Q: What does rev-vdW-DF2 give for PdSBr in C2/m ((001) biaxial strain, ε = -1.5%)?
A: The energy relative to the unstrained cell is 2.700 meV/atom and the mean in-plane stress, positive in tension is -1.214 GPa.

Task: estimate the MACE-MPA-0 (machine-learned potential) result for Ag4Co3IrTe8 in R-3m (-3% biaxial strain in the (0001) plane).
Answer: energy relative to the unstrained cell 14.59 meV/atom and mean in-plane stress, positive in tension -3.059 GPa

Task: estimate the r2SCAN meta-GGA result for MnCu3Zn4 in P4/mmm (+1.5% biaxial strain in the (100) plane) (remark: doubtful).
Answer: energy relative to the unstrained cell 2.924 meV/atom and mean in-plane stress, positive in tension 2.413 GPa

Q: What does MACE-MPA-0 (machine-learned potential) give for Zn2RuTi3 in P4/mmm (+2% axial strain in the [001] direction)?
A: The energy relative to the unstrained cell is 1.922 meV/atom and the uniaxial stress, positive in tension is 1.959 GPa.

Task: estimate the GGA-PBEsol result for AlCu2Ag2 in Imm2 (-1% axial strain in the [100] direction) (remark: doubtful).
Answer: energy relative to the unstrained cell 0.160 meV/atom

Task: estimate the GFN1-xTB (tight binding) result for Be3MgSe4 in P-43m ((001) biaxial strain, ε = -1.5%).
Answer: energy relative to the unstrained cell 3.501 meV/atom and mean in-plane stress, positive in tension -2.017 GPa

Q: What does SevenNet-0 (machine-learned potential) give for CoBa2B2O6 in R-3m ((0001) biaxial strain, ε = +3.6%)?
A: The energy relative to the unstrained cell is 26.05 meV/atom and the mean in-plane stress, positive in tension is 8.596 GPa.

Q: What does MACE-MPA-0 (machine-learned potential) give for Pb4MnSe2Te3 in I4mm (+1.2% biaxial strain in the (001) plane) (remark: not the ground state)?
A: The energy relative to the unstrained cell is 2.698 meV/atom and the mean in-plane stress, positive in tension is 1.114 GPa.

Task: estimate the GGA-PBEsol result for Si5Ge3Sn2 in Cm (+0.75% uniaxial strain along [001]).
Answer: energy relative to the unstrained cell 0.519 meV/atom and uniaxial stress, positive in tension 1.020 GPa

Q: What does GFN1-xTB (tight binding) give for γ-Ti3O5 (+4.5% [010]/[100] shear strain)?
A: The energy relative to the unstrained cell is 3.589 meV/atom and the shear stress is 2.744 GPa.

Q: What does SevenNet-l3i5 (machine-learned potential) give for Ni7W in Fm-3m (ε = +2.4% along [111], all other strain components zero)?
A: The energy relative to the unstrained cell is 7.682 meV/atom and the uniaxial stress, positive in tension is 8.886 GPa.

Q: What does SevenNet-0 (machine-learned potential) give for PtNiPdSi2 in Pmc21 ((100) biaxial strain, ε = -1.2%) (remark: doubtful: it relaxed to a cell whose proportions differ from the given one's by over 8%)?
A: The energy relative to the unstrained cell is 2.283 meV/atom and the mean in-plane stress, positive in tension is -2.186 GPa.

Q: What does MACE-MPA-0 (machine-learned potential) give for Co2PuSi2 in Fmmm (+2.25% axial strain in the [100] direction)?
A: The energy relative to the unstrained cell is 3.565 meV/atom and the uniaxial stress, positive in tension is 3.299 GPa.

Task: estimate the r2SCAN meta-GGA result for HfBaSb2O8 in C2/m (ε_biax = +1.5% in the (001) plane, all other strains zero).
Answer: energy relative to the unstrained cell 2.552 meV/atom and mean in-plane stress, positive in tension 1.899 GPa

Task: estimate the SevenNet-0 (machine-learned potential) result for NiGe2 in Cmce (+0.75% [100]/[010] shear strain).
Answer: energy relative to the unstrained cell 0.033 meV/atom and shear stress 0.095 GPa

Q: What does EAM (force field) give for AlTa5 in Cmmm (ε = +2.25% along [010], all other strain components zero) (remark: doubtful: it relaxed to a cell whose proportions differ from the given one's by over 8%)?
A: The energy relative to the unstrained cell is 7.114 meV/atom and the uniaxial stress, positive in tension is 5.495 GPa.

Q: What does SevenNet-l3i5 (machine-learned potential) give for Ag6Au2Mn in P-1 (+2% axial strain in the [100] direction)?
A: The energy relative to the unstrained cell is 0.699 meV/atom and the uniaxial stress, positive in tension is 0.651 GPa.

Q: What does r2SCAN meta-GGA give for SnMg6SiNF in F-43m (-2.4% axial strain in the [111] direction)?
A: The energy relative to the unstrained cell is 3.657 meV/atom and the uniaxial stress, positive in tension is -3.055 GPa.

Q: What does r2SCAN+D3(BJ) give for Bi3SbS2Te4 in R3m ((0001) biaxial strain, ε = -1.2%)?
A: The energy relative to the unstrained cell is 2.383 meV/atom and the mean in-plane stress, positive in tension is -1.014 GPa.

Q: What does PET-OMat-S (machine-learned potential) give for Ti3Fe4Ga in P4/mmm (+4.5% biaxial strain in the (001) plane)?
A: The energy relative to the unstrained cell is 51.68 meV/atom and the mean in-plane stress, positive in tension is 13.21 GPa.

Q: What does Stillinger-Weber (force field) give for Cd3STe2 in Imm2 ((001) biaxial strain, ε = -3%)?
A: The energy relative to the unstrained cell is 12.31 meV/atom and the mean in-plane stress, positive in tension is -2.187 GPa.

Task: estimate the EAM (force field) result for PtCo4Mo in F-43m (ε_biax = +3% in the (001) plane, all other strains zero).
Answer: energy relative to the unstrained cell 29.30 meV/atom and mean in-plane stress, positive in tension 11.59 GPa

Q: What does PET-OMat-S (machine-learned potential) give for MoNb2Ta2P5 in P-6m2 (-0.75% axial strain in the [11-20] direction)?
A: The energy relative to the unstrained cell is 0.505 meV/atom and the uniaxial stress, positive in tension is -1.523 GPa.

Q: What does GGA-PBEsol give for ordered Cd0.5Hg0.5S in Pna21 ((001) biaxial strain, ε = +0.75%)?
A: The energy relative to the unstrained cell is 0.831 meV/atom and the mean in-plane stress, positive in tension is 0.708 GPa.